DFT results

Calculations on monoclinic AlRuO3 (P2/c) with r2SCAN yield a D_calc of 6.17 g/cc, a formation energy ΔEcp relative to the most competing phases of 95 meV per atom, a cohesion energy of 5.78 eV atom⁻¹ and a DOS at the Fermi level of 0.12 per eV per atom.

Calculations on ScPtGe2As5 (P4/nmm) with r²SCAN+rVV10 yield a D_calc of 7.16 g/cc, a formation energy ΔEcp relative to the most competing phases of 222 meV per atom, a cohesion energy of 4.11 eV atom⁻¹ and a DOS at the Fermi level of 0.34 per eV per atom.

Calculations on monoclinic GaRuNbO6 (P21/c) (spin polarisation off) with r2SCAN yield a D_calc of 6.15 g/cc, a cohesion energy of 5.62 eV atom⁻¹ and a DOS at the Fermi level of 0.222 per eV per atom.

With r²SCAN+rVV10, we obtain for orthorhombic BiGeS4 (P21212) a D_calc of 4.45 g/cc, a formation energy ΔEcp relative to the most competing phases of 33 meV per atom and a cohesion energy of 3.51 eV atom⁻¹.

With r2SCAN, we obtain for VMoO5 (P4/n) a D_calc of 4.00 g/cc, a formation energy ΔEcp relative to the most competing phases of 2 meV per atom and a cohesion energy of 5.82 eV atom⁻¹.

With r2SCAN, we obtain for InMoN2 (P42/mmc) a D_calc of 6.12 g/cc, a formation energy ΔEcp relative to the most competing phases of 341 meV per atom, a cohesion energy of 4.43 eV atom⁻¹ and a DOS at the Fermi level of 0.41 per eV per atom.

With r²SCAN+rVV10, we obtain for trigonal BiNbSe4 (P3) a D_calc of 6.56 g/cc, a formation energy ΔEcp relative to the most competing phases of 33 meV per atom, a cohesion energy of 4.02 eV atom⁻¹ and a DOS at the Fermi level of 0.22 per eV per atom.

Calculations on Y2Mn3Al (R-3m) with r2SCAN yield a D_calc of 5.03 g/cc, a formation energy ΔEcp relative to the most competing phases of 5 meV per atom, a cohesion energy of 3.82 eV atom⁻¹ and a DOS at the Fermi level of 0.77 per eV per atom.

Calculations on triclinic SmAgUO5 (P-1) with r2SCAN yield a D_calc of 7.95 g/cc and a formation energy ΔEcp relative to the most competing phases of 65 meV per atom.

Calculations on monoclinic YScAl2O6 (C2/c) with r2SCAN yield a D_calc of 4.03 g/cc, a formation energy ΔEcp relative to the most competing phases of 25 meV per atom and a cohesion energy of 6.84 eV atom⁻¹.

With r2SCAN, we obtain for tetragonal TaCrC (P4/mmm) a D_calc of 11.53 g/cc, a formation energy ΔEcp relative to the most competing phases of 53 meV per atom, a cohesion energy of 6.76 eV atom⁻¹ and a DOS at the Fermi level of 0.30 per eV per atom.

Calculations on monoclinic IrV2O5 (Pc) with r²SCAN+U yield a D_calc of 7.39 g/cc and a formation energy ΔEcp relative to the most competing phases of 132 meV per atom.

With r²SCAN+U, we obtain for orthorhombic MgCoO3 (Fddd) a D_calc of 4.35 g/cc and a formation energy ΔEcp relative to the most competing phases of 107 meV per atom.

With r2SCAN, we obtain for cubic MgCu (Pm-3m) a D_calc of 4.81 g/cc, a formation energy ΔEcp relative to the most competing phases of 50 meV per atom, a cohesion energy of 2.86 eV atom⁻¹ and a DOS at the Fermi level of 0.28 per eV per atom.

With r²SCAN+rVV10, we obtain for trigonal SnB6Se8 (P-3m1) a D_calc of 4.99 g/cc and a cohesion energy of 4.43 eV atom⁻¹.

Calculations on LaHfO2(AsO4) (P-1) with r²SCAN+rVV10 yield a D_calc of 6.90 g/cc, a formation energy ΔEcp relative to the most competing phases of 112 meV per atom and a cohesion energy of 6.40 eV atom⁻¹.

Calculations on trigonal ordered FeSn0.5Ge0.5 (P3m1) with r2SCAN yield a D_calc of 6.59 g/cc, a formation energy ΔEcp relative to the most competing phases of 66 meV per atom, a cohesion energy of 4.10 eV atom⁻¹ and a DOS at the Fermi level of 0.38 per eV per atom.

With r2SCAN, we obtain for orthorhombic ZrFeSn2 (Cmmm) a D_calc of 8.00 g/cc, a formation energy ΔEcp relative to the most competing phases of 150 meV per atom, a cohesion energy of 4.40 eV atom⁻¹ and a DOS at the Fermi level of 0.58 per eV per atom.

With r²SCAN+U+rVV10, we obtain for VN2O7 (P-1) a D_calc of 2.15 g/cc and a formation energy ΔEcp relative to the most competing phases of 33 meV per atom.

With r2SCAN, we obtain for triclinic SrAg2SnO4 (P-1) a D_calc of 7.02 g/cc, a formation energy ΔEcp relative to the most competing phases of 43 meV per atom and a cohesion energy of 4.33 eV atom⁻¹.

Calculations on monoclinic FeTe2 (iron ditelluride) (C2/m) with r²SCAN+rVV10 yield a D_calc of 7.13 g/cc, a formation energy ΔEcp relative to the most competing phases of 70 meV per atom, a cohesion energy of 3.34 eV atom⁻¹ and a DOS at the Fermi level of 0.60 per eV per atom. Experimentally, FeTe2 (Pnnm) has a cohesive energy of 3.02 eV per atom (atomization enthalpy at 298 K, from formation enthalpy). Experimentally, FeTe2 (frohbergite, Pnnm) has a density of 8.094 g/cm³ (X-ray).

Calculations on orthorhombic YCu5S4 (Pnma) with r²SCAN+rVV10 yield a D_calc of 5.31 g/cc, a formation energy ΔEcp relative to the most competing phases of 42 meV per atom and a cohesion energy of 4.47 eV atom⁻¹.

With r²SCAN+rVV10, we obtain for trigonal MgGe2Bi2 (P3) a D_calc of 6.91 g/cc, a formation energy ΔEcp relative to the most competing phases of 90 meV per atom, a cohesion energy of 3.02 eV atom⁻¹ and a DOS at the Fermi level of 0.13 per eV per atom.

Calculations on monoclinic Fe3InO6 (Pc) with r2SCAN yield a D_calc of 5.89 g/cc, a formation energy ΔEcp relative to the most competing phases of 41 meV per atom and a cohesion energy of 5.03 eV atom⁻¹.